DFT results

Compound	Symmetry	Functional	Atomic volume [Å³ per atom]
monoclinic Ca2Pd2Al	C2/c	r²SCAN	21.7